DFT results

We ran Boltzmann equation in r2SCAN+U on Cu1 O8 Sb2 Sr2 (space group C2/m) (remark: without scattering by spins) and found that its κ_lat anisotropy ratio (max/min) at room temperature from BTE calculations using r2SCAN with a Hubbard U correction is 1.72, its r2SCAN+U BTE phonon thermal conductivity κ_ph in the direction of poorest heat conduction at room temperature is 5.91 W m-1 K-1 and its average lattice thermal conductivity at room temperature (r2SCAN+U) is 8.26 W m-1 K-1. We ran Boltzmann equation in r2SCAN+U on Cu1 Na4 O3 (space group Cc) (remark: without scattering by spins) and found that its κ_lat anisotropy ratio (max/min) at room temperature from BTE calculations using r2SCAN with a Hubbard U correction is 1.23, its r2SCAN+U BTE phonon thermal conductivity κ_ph in the direction of poorest heat conduction at room temperature is 1.04 W m-1 K-1, its Tr(κ_ph)/3 at room temperature from the phonon Boltzmann equation at the r2SCAN+U level is 1.16 W m-1 K-1 and its average κ_lat (r2SCAN+U, 300 K, grain size 50 nm) is 1.1 W m-1 K-1. We ran Boltzmann equation in r2SCAN+U on Fe1 Ga1 Mg1 O4 (space group Imma) (remark: without scattering by spins) and found that its κ_lat anisotropy ratio (max/min) at room temperature from BTE calculations using r2SCAN with a Hubbard U correction is 1.04, its r2SCAN+U phonon thermal conductivity at room temperature in the direction of poorest heat conduction is 20.69 W m-1 K-1 and its Tr(κ_ph)/3 at room temperature from the phonon Boltzmann equation at the r2SCAN+U level is 21.05 W m-1 K-1. We ran Boltzmann equation in r2SCAN+U on Bi2Fe4O9 (space group Pbam) (remark: without scattering by spins) and found that its κ_lat anisotropy ratio (max/min) at room temperature from BTE calculations using r2SCAN with a Hubbard U correction is 1.22, its r2SCAN+U BTE phonon thermal conductivity κ_ph in the direction of poorest heat conduction at room temperature is 3.21 W m-1 K-1, its Tr(κ_ph)/3 at room temperature from the phonon Boltzmann equation at the r2SCAN+U level is 3.57 W m-1 K-1 and its average κ_lat (r2SCAN+U, 300 K, grain size 50 nm) is 2.0 W m-1 K-1. We ran Boltzmann equation in r2SCAN+U on Fe1 O6 Sr2 Ta1 (space group P2_1/c) (remark: without scattering by spins) and found that its κ_lat anisotropy ratio (max/min) at room temperature from BTE calculations using r2SCAN with a Hubbard U correction is 1.28, its r2SCAN+U BTE phonon thermal conductivity κ_ph in the direction of poorest heat conduction at room temperature is 2.83 W m-1 K-1 and its average lattice thermal conductivity at room temperature (r2SCAN+U) is 3.28 W m-1 K-1. We ran Boltzmann equation in r2SCAN+U on Co1 O6 Te1 Zn2 (space group C2/c) (remark: without scattering by spins) and found that its κ_lat anisotropy ratio (max/min) at room temperature from BTE calculations using r2SCAN with a Hubbard U correction is 1.62, its r2SCAN+U BTE phonon thermal conductivity κ_ph in the direction of poorest heat conduction at room temperature is 8.16 W m-1 K-1 and its average lattice thermal conductivity at room temperature (r2SCAN+U) is 11.0 W m-1 K-1. We ran Boltzmann equation in r2SCAN+U on Al2V2O7 (space group C2/c) (remark: without scattering by spins) and found that its κ_lat anisotropy ratio (max/min) at room temperature from BTE calculations using r2SCAN with a Hubbard U correction is 1.15, its r2SCAN+U BTE phonon thermal conductivity κ_ph in the direction of poorest heat conduction at room temperature is 4.37 W m-1 K-1 and its average lattice thermal conductivity at room temperature (r2SCAN+U) is 4.79 W m-1 K-1. When B4 Ni3 O10 Zn1 (space group P1) is calculated with Boltzmann equation in r2SCAN+U (remark: without scattering by spins), the κ_lat anisotropy ratio (max/min) at room temperature from BTE calculations using r2SCAN with a Hubbard U correction is 1.98, the r2SCAN+U BTE phonon thermal conductivity κ_ph in the direction of poorest heat conduction at room temperature is 3.56 W m-1 K-1 and the average lattice thermal conductivity at room temperature (r2SCAN+U) is 5.07 W m-1 K-1. When Mg2 Ni1 O8 Ta2 (space group C2/c) is calculated with Boltzmann equation in r2SCAN+U (remark: without scattering by spins), the κ_lat anisotropy ratio (max/min) at room temperature from BTE calculations using r2SCAN with a Hubbard U correction is 1.35, the r2SCAN+U BTE phonon thermal conductivity κ_ph in the direction of poorest heat conduction at room temperature is 4.86 W m-1 K-1 and the average lattice thermal conductivity at room temperature (r2SCAN+U) is 5.50 W m-1 K-1. We ran Boltzmann equation in r2SCAN+U on murdochite-type Mg6MnO8 (remark: without scattering by spins) and found that its κ_lat anisotropy ratio (max/min) at room temperature from BTE calculations using r2SCAN with a Hubbard U correction is 1.00, its r2SCAN+U BTE phonon thermal conductivity κ_ph in the direction of poorest heat conduction at room temperature is 16.89 W m-1 K-1, its Tr(κ_ph)/3 at room temperature from the phonon Boltzmann equation at the r2SCAN+U level is 16.89 W m-1 K-1 and its average κ_lat (r2SCAN+U, 300 K, grain size 20 nm) is 6.41 W m-1 K-1. We ran Boltzmann equation in r2SCAN+U on monoclinic NiWO4 (remark: without scattering by spins) and found that its κ_lat anisotropy ratio (max/min) at room temperature from BTE calculations using r2SCAN with a Hubbard U correction is 1.79, its r2SCAN+U phonon thermal conductivity at room temperature in the direction of poorest heat conduction is 6.90 W m-1 K-1 and its Tr(κ_ph)/3 at room temperature from the phonon Boltzmann equation at the r2SCAN+U level is 9.22 W m-1 K-1. When C2 Fe1 Mg1 O6 (space group R-3) is calculated with Boltzmann equation in r2SCAN+U (remark: without scattering by spins), the κ_lat anisotropy ratio (max/min) at room temperature from BTE calculations using r2SCAN with a Hubbard U correction is 1.23, the r2SCAN+U BTE phonon thermal conductivity κ_ph in the direction of poorest heat conduction at room temperature is 8.58 W m-1 K-1 and the average lattice thermal conductivity at room temperature (r2SCAN+U) is 9.65 W m-1 K-1. When SrCaCu(PO4)2 (space group P-1) is calculated with Boltzmann equation in r2SCAN+U (remark: without scattering by spins), the κ_lat anisotropy ratio (max/min) at room temperature from BTE calculations using r2SCAN with a Hubbard U correction is 1.49, the r2SCAN+U BTE phonon thermal conductivity κ_ph in the direction of poorest heat conduction at room temperature is 2.02 W m-1 K-1 and the average lattice thermal conductivity at room temperature (r2SCAN+U) is 2.49 W m-1 K-1. When O4 Sn1 V1 (space group Cmmm) is calculated with Boltzmann equation in r2SCAN+U (remark: without scattering by spins), the κ_lat anisotropy ratio (max/min) at room temperature from BTE calculations using r2SCAN with a Hubbard U correction is 1.73, the r2SCAN+U BTE phonon thermal conductivity κ_ph in the direction of poorest heat conduction at room temperature is 16.27 W m-1 K-1 and the Tr(κ_ph)/3 at room temperature from the phonon Boltzmann equation at the r2SCAN+U level is 22.31 W m-1 K-1. When Ca1 O7 P2 V1 (space group P-1) is calculated with Boltzmann equation in r2SCAN+U (remark: without scattering by spins), the κ_lat anisotropy ratio (max/min) at room temperature from BTE calculations using r2SCAN with a Hubbard U correction is 1.64, the r2SCAN+U BTE phonon thermal conductivity κ_ph in the direction of poorest heat conduction at room temperature is 2.20 W m-1 K-1 and the average lattice thermal conductivity at room temperature (r2SCAN+U) is 2.95 W m-1 K-1. We ran Boltzmann equation in r2SCAN+U on orthorhombic Gd2TiO5 (remark: without scattering by spins) and found that its κ_lat anisotropy ratio (max/min) at room temperature from BTE calculations using r2SCAN with a Hubbard U correction is 1.80, its r2SCAN+U BTE phonon thermal conductivity κ_ph in the direction of poorest heat conduction at room temperature is 5.27 W m-1 K-1 and its average lattice thermal conductivity at room temperature (r2SCAN+U) is 6.78 W m-1 K-1. We ran Boltzmann equation in r2SCAN+U on Fe13 O15 (space group P-1) (remark: without scattering by spins) and found that its κ_lat anisotropy ratio (max/min) at room temperature from BTE calculations using r2SCAN with a Hubbard U correction is 1.31, its r2SCAN+U BTE phonon thermal conductivity κ_ph in the direction of poorest heat conduction at room temperature is 3.15 W m-1 K-1, its Tr(κ_ph)/3 at room temperature from the phonon Boltzmann equation at the r2SCAN+U level is 3.65 W m-1 K-1 and its average κ_lat (r2SCAN+U, 300 K, grain size 50 nm) is 2.6 W m-1 K-1. When Cd1 Ni2 O4 (space group I4_1/amd) is calculated with Boltzmann equation in r2SCAN+U (remark: without scattering by spins), the κ_lat anisotropy ratio (max/min) at room temperature from BTE calculations using r2SCAN with a Hubbard U correction is 1.38, the r2SCAN+U BTE phonon thermal conductivity κ_ph in the direction of poorest heat conduction at room temperature is 6.96 W m-1 K-1 and the Tr(κ_ph)/3 at room temperature from the phonon Boltzmann equation at the r2SCAN+U level is 8.73 W m-1 K-1. When CaVO2 (space group R-3m) is calculated with Boltzmann equation in r2SCAN+U (remark: without scattering by spins), the κ_lat anisotropy ratio (max/min) at room temperature from BTE calculations using r2SCAN with a Hubbard U correction is 1.23, the r2SCAN+U BTE phonon thermal conductivity κ_ph in the direction of poorest heat conduction at room temperature is 26.99 W m-1 K-1 and the average lattice thermal conductivity at room temperature (r2SCAN+U) is 31.05 W m-1 K-1. When Ni1 O1 (space group Fm-3m) is calculated with Boltzmann equation in r2SCAN+U (remark: without scattering by spins), the κ_lat anisotropy ratio (max/min) at room temperature from BTE calculations using r2SCAN with a Hubbard U correction is 1.00, the r2SCAN+U BTE phonon thermal conductivity κ_ph in the direction of poorest heat conduction at room temperature is 42.23 W m-1 K-1, the Tr(κ_ph)/3 at room temperature from the phonon Boltzmann equation at the r2SCAN+U level is 42.23 W m-1 K-1 and the average κ_lat (r2SCAN+U, 300 K, grain size 20 nm) is 11.13 W m-1 K-1. In experiments on it, the thermal conductivity is 0.37 W/(cm K) (single crystal, 310 K). When spinel CoFe2O4 (space group Fd-3m) is calculated with Boltzmann equation in r2SCAN+U (remark: without scattering by spins), the κ_lat anisotropy ratio (max/min) at room temperature from BTE calculations using r2SCAN with a Hubbard U correction is 1.00, the r2SCAN+U BTE phonon thermal conductivity κ_ph in the direction of poorest heat conduction at room temperature is 22.41 W m-1 K-1 and the Tr(κ_ph)/3 at room temperature from the phonon Boltzmann equation at the r2SCAN+U level is 22.41 W m-1 K-1. Measurements on CoFe2O4 (Fd-3m) find a thermal conductivity of 6.28 W/(m K) (inverse spinel, 298 K, approximate value). We ran Boltzmann equation in r2SCAN+U on Cr1 Cu1 O4 (space group P-1) (remark: without scattering by spins) and found that its κ_lat anisotropy ratio (max/min) at room temperature from BTE calculations using r2SCAN with a Hubbard U correction is 3.77, its r2SCAN+U BTE phonon thermal conductivity κ_ph in the direction of poorest heat conduction at room temperature is 1.79 W m-1 K-1 and its Tr(κ_ph)/3 at room temperature from the phonon Boltzmann equation at the r2SCAN+U level is 4.50 W m-1 K-1. When Ba2 O9 V3 (space group P2_1) is calculated with Boltzmann equation in r2SCAN+U (remark: without scattering by spins), the κ_lat anisotropy ratio (max/min) at room temperature from BTE calculations using r2SCAN with a Hubbard U correction is 1.56, the r2SCAN+U BTE phonon thermal conductivity κ_ph in the direction of poorest heat conduction at room temperature is 0.69 W m-1 K-1 and the average lattice thermal conductivity at room temperature (r2SCAN+U) is 0.883 W m-1 K-1. We ran Boltzmann equation in r2SCAN+U on NdMnO4 (space group I41/amd) (remark: without scattering by spins) and found that its κ_lat anisotropy ratio (max/min) at room temperature from BTE calculations using r2SCAN with a Hubbard U correction is 1.36, its r2SCAN+U BTE phonon thermal conductivity κ_ph in the direction of poorest heat conduction at room temperature is 8.46 W m-1 K-1 and its average lattice thermal conductivity at room temperature (r2SCAN+U) is 9.48 W m-1 K-1. When Ruddlesden–Popper Ca3Mn2O7 (space group Cmc2_1) is calculated with Boltzmann equation in r2SCAN+U (remark: without scattering by spins), the κ_lat anisotropy ratio (max/min) at room temperature from BTE calculations using r2SCAN with a Hubbard U correction is 1.19, the r2SCAN+U BTE phonon thermal conductivity κ_ph in the direction of poorest heat conduction at room temperature is 4.24 W m-1 K-1 and the average lattice thermal conductivity at room temperature (r2SCAN+U) is 4.71 W m-1 K-1. When Ni2SiO4 spinel is calculated with Boltzmann equation in r2SCAN+U (remark: without scattering by spins), the κ_lat anisotropy ratio (max/min) at room temperature from BTE calculations using r2SCAN with a Hubbard U correction is 1.00, the r2SCAN+U BTE phonon thermal conductivity κ_ph in the direction of poorest heat conduction at room temperature is 28.49 W m-1 K-1 and the average lattice thermal conductivity at room temperature (r2SCAN+U) is 28.5 W m-1 K-1. We ran Boltzmann equation in r2SCAN+U on Fe1 Mn2 O6 Ta1 (space group R3) (remark: without scattering by spins) and found that its κ_lat anisotropy ratio (max/min) at room temperature from BTE calculations using r2SCAN with a Hubbard U correction is 1.01, its r2SCAN+U BTE phonon thermal conductivity κ_ph in the direction of poorest heat conduction at room temperature is 5.50 W m-1 K-1 and its average lattice thermal conductivity at room temperature (r2SCAN+U) is 5.55 W m-1 K-1. We ran Boltzmann equation in r2SCAN+U on Mn1 O6 Zr2 (space group C2/m) (remark: without scattering by spins) and found that its κ_lat anisotropy ratio (max/min) at room temperature from BTE calculations using r2SCAN with a Hubbard U correction is 1.45, its r2SCAN+U BTE phonon thermal conductivity κ_ph in the direction of poorest heat conduction at room temperature is 11.57 W m-1 K-1 and its average lattice thermal conductivity at room temperature (r2SCAN+U) is 14.8 W m-1 K-1. We ran Boltzmann equation in r2SCAN+U on ZnMnTeO6 (space group P-31c) (remark: without scattering by spins) and found that its κ_lat anisotropy ratio (max/min) at room temperature from BTE calculations using r2SCAN with a Hubbard U correction is 2.04, its r2SCAN+U BTE phonon thermal conductivity κ_ph in the direction of poorest heat conduction at room temperature is 4.94 W m-1 K-1 and its average lattice thermal conductivity at room temperature (r2SCAN+U) is 8.35 W m-1 K-1. We ran Boltzmann equation in r2SCAN+U on Ni1 O6 Sr2 U1 (space group P2_1/c) (remark: without scattering by spins) and found that its κ_lat anisotropy ratio (max/min) at room temperature from BTE calculations using r2SCAN with a Hubbard U correction is 1.13, its r2SCAN+U BTE phonon thermal conductivity κ_ph in the direction of poorest heat conduction at room temperature is 3.02 W m-1 K-1 and its Tr(κ_ph)/3 at room temperature from the phonon Boltzmann equation at the r2SCAN+U level is 3.22 W m-1 K-1. When double perovskite Ca2CoTeO6 is calculated with Boltzmann equation in r2SCAN+U (remark: without scattering by spins), the κ_lat anisotropy ratio (max/min) at room temperature from BTE calculations using r2SCAN with a Hubbard U correction is 1.17, the r2SCAN+U BTE phonon thermal conductivity κ_ph in the direction of poorest heat conduction at room temperature is 4.81 W m-1 K-1 and the average lattice thermal conductivity at room temperature (r2SCAN+U) is 5.10 W m-1 K-1. When Cu2 Ni1 O2 (space group C2/c) is calculated with Boltzmann equation in r2SCAN+U (remark: without scattering by spins), the κ_lat anisotropy ratio (max/min) at room temperature from BTE calculations using r2SCAN with a Hubbard U correction is 2.70, the r2SCAN+U BTE phonon thermal conductivity κ_ph in the direction of poorest heat conduction at room temperature is 3.23 W m-1 K-1 and the average lattice thermal conductivity at room temperature (r2SCAN+U) is 5.50 W m-1 K-1.